DFT results

- TiP(11-20) surface (P63/mmc), 8.6 Å thin film: DFT (PBEsol) avg. NN distance rNN 2.378 angstrom, film thickness (nucleus to nucleus) 7.353 angstrom, smallest interatomic separation 2.316 angstrom
- LaRu2P2 (I4/mmm), (101) surface, 3.8 Å film: DFT (PBE) avg. NN distance rNN 2.425 angstrom, film thickness (nucleus to nucleus) 2.358 angstrom, smallest interatomic separation 2.272 angstrom
- PtW(001) surface (Pmma), 10.0 Å thin film: DFT (PBE) avg. NN distance rNN 2.728 angstrom, film thickness (nucleus to nucleus) 8.027 angstrom, smallest interatomic separation 2.712 angstrom
- GaInO3(0001) surface (R-3), 19.1 Å thin film: DFT (PBE) avg. NN distance rNN 2.009 angstrom, film thickness (nucleus to nucleus) 16.98 angstrom, smallest interatomic separation 1.940 angstrom
- ordered In0.2Ga0.4Al0.4As(11-20) surface (R3m), 4.1 Å thin film: DFT (PBE) avg. NN distance rNN 2.448 angstrom, film thickness (nucleus to nucleus) 2.918 angstrom, smallest interatomic separation 2.414 angstrom
- PtTe (R-3m), free-standing 2D crystal, thickness of 2 layers: PBE+D3(BJ) avg. NN distance rNN 2.608 angstrom, vertical height h between the lowest and highest atoms 10.53 angstrom, mean layer spacing 6.555 angstrom
- brookite TiO2 (Pbca), (010) surface, 4.6 Å film: DFT (PBE) avg. NN distance rNN 1.828 angstrom, film thickness (nucleus to nucleus) 3.966 angstrom, smallest interatomic separation 1.813 angstrom
- Al4AgCo(11-20) surface (R-3m), 6.2 Å thin film: DFT (PBE) avg. NN distance rNN 2.432 angstrom, film thickness (nucleus to nucleus) 4.412 angstrom, smallest interatomic separation 2.365 angstrom
- NaLaAg2Zn2 (Cm), (010) surface, 9.3 Å film: DFT (PBEsol) avg. NN distance rNN 2.744 angstrom, film thickness (nucleus to nucleus) 7.058 angstrom, smallest interatomic separation 2.534 angstrom
- rutile MoO2(100) surface (P42/mnm), 6.9 Å thin film: DFT (PBEsol) avg. NN distance rNN 1.918 angstrom, film thickness (nucleus to nucleus) 6.586 angstrom, smallest interatomic separation 1.874 angstrom
- Cu, (110) film, about 11 Å thick, with Ag for the outermost Cu: DFT (PBEsol) avg. NN distance rNN 2.505 angstrom, vertical height h between the lowest and highest atoms 10.48 angstrom, first-neighbor distance from a substitutional site to the film's host atoms 2.641 angstrom
- GaBNSb(11-20) surface (R3m), 3.5 Å thin film: DFT (PBEsol) avg. NN distance rNN 1.730 angstrom, film thickness (nucleus to nucleus) 2.644 angstrom, smallest interatomic separation 1.400 angstrom
- FeCo(11-20) surface (P-6m2), 3.7 Å thin film: DFT (PBE) (remark: not the ground state) avg. NN distance rNN 2.364 angstrom, film thickness (nucleus to nucleus) 2.405 angstrom, smallest interatomic separation 2.283 angstrom
- Ni3CoB2(110) surface (Fmm2), 5.4 Å thin film: DFT (PBE) avg. NN distance rNN 2.035 angstrom, film thickness (nucleus to nucleus) 4.658 angstrom, smallest interatomic separation 2.002 angstrom
- MoNb(100) surface (Cmmm), 6.5 Å thin film: DFT (PBE) avg. NN distance rNN 2.647 angstrom, film thickness (nucleus to nucleus) 4.754 angstrom, smallest interatomic separation 2.625 angstrom
- Al2SrSi2(10-11) surface (P-3m1), 6.5 Å thin film: DFT (PBE) avg. NN distance rNN 2.585 angstrom, film thickness (nucleus to nucleus) 5.999 angstrom, smallest interatomic separation 2.396 angstrom
- MoW2Si6(100) surface (Fmmm), 4.5 Å thin film: r2SCAN meta-GGA avg. NN distance rNN 2.531 angstrom, film thickness (nucleus to nucleus) 2.689 angstrom, smallest interatomic separation 2.447 angstrom
- Sn2Ni3Ag2(010) surface (Cm), 8.0 Å thin film: r2SCAN meta-GGA avg. NN distance rNN 2.500 angstrom, film thickness (nucleus to nucleus) 6.404 angstrom, smallest interatomic separation 2.418 angstrom
- ordered Zr0.5Ti0.5Si2(001) surface (P2/c), 4.3 Å thin film: r2SCAN meta-GGA avg. NN distance rNN 2.460 angstrom, film thickness (nucleus to nucleus) 3.010 angstrom, smallest interatomic separation 2.387 angstrom
- Al2InGaTe3Se (Immm), (010) surface, 11.7 Å film: r2SCAN meta-GGA avg. NN distance rNN 2.800 angstrom, film thickness (nucleus to nucleus) 9.647 angstrom, smallest interatomic separation 2.617 angstrom
- GeTiO3 (R-3), free-standing 2D crystal, thickness of 2 layers: rev-vdW-DF2 avg. NN distance rNN 1.927 angstrom, vertical height h between the lowest and highest atoms 10.68 angstrom, mean layer spacing 6.568 angstrom
- CuPt-ordered Ga2PAs (R3m), (11-20) surface, 7.8 Å film: r2SCAN meta-GGA avg. NN distance rNN 2.358 angstrom, film thickness (nucleus to nucleus) 6.547 angstrom, smallest interatomic separation 2.322 angstrom
- Sn2AuPt(11-20) surface (P-3m1), 4.3 Å thin film: DFT (PBE) avg. NN distance rNN 2.712 angstrom, film thickness (nucleus to nucleus) 2.968 angstrom, smallest interatomic separation 2.686 angstrom
- Ti3CrCN3 (Cm), (010) surface, 7.5 Å film: DFT (PBEsol) avg. NN distance rNN 1.970 angstrom, film thickness (nucleus to nucleus) 6.057 angstrom, smallest interatomic separation 1.837 angstrom
- AgAl (P-6m2), (11-20) surface, 5.9 Å film: DFT (PBE) avg. NN distance rNN 2.661 angstrom, film thickness (nucleus to nucleus) 4.175 angstrom, smallest interatomic separation 2.657 angstrom
- cotunnite-type ThS2(001) surface, 12.8 Å thin film: DFT (PBEsol) avg. NN distance rNN 2.761 angstrom, film thickness (nucleus to nucleus) 11.52 angstrom, smallest interatomic separation 2.715 angstrom
- AlB2N3, free-standing 2D crystal: DFT (PBEsol) avg. NN distance rNN 1.517 angstrom, vertical height h between the lowest and highest atoms 0.000 angstrom, unit cell dimension a 4.688 angstrom, mean nearest-neighbour (NN) distance of boron for a coordination number of 3 1.461 angstrom, mean nearest-neighbour (NN) distance of aluminum for a coordination number of 3 1.793 angstrom
- NbNaS2(10-10) surface (P63/mmc), 8.9 Å thin film: DFT (PBE) avg. NN distance rNN 2.546 angstrom, film thickness (nucleus to nucleus) 7.881 angstrom, smallest interatomic separation 2.455 angstrom
- ordered GaAs0.2Sb0.8(100) surface (Imm2), 4.3 Å thin film: DFT (PBE) avg. NN distance rNN 2.569 angstrom, film thickness (nucleus to nucleus) 2.955 angstrom, smallest interatomic separation 2.439 angstrom
- WMoSi4 (C2/m), (100) surface, 3.9 Å film: DFT-LDA avg. NN distance rNN 2.475 angstrom, film thickness (nucleus to nucleus) 2.434 angstrom, smallest interatomic separation 2.434 angstrom
- TaC, (110)-cut slab, ~9 Å thick, outermost Ta replaced by Hf: DFT (PBEsol) avg. NN distance rNN 2.183 angstrom, vertical height h between the lowest and highest atoms 7.812 angstrom, first-neighbor distance from a substitutional site to the film's host atoms 2.183 angstrom
- AlGaO3(11-20) surface (R3c), 9.9 Å thin film: DFT (PBE) avg. NN distance rNN 1.869 angstrom, film thickness (nucleus to nucleus) 9.439 angstrom, smallest interatomic separation 1.768 angstrom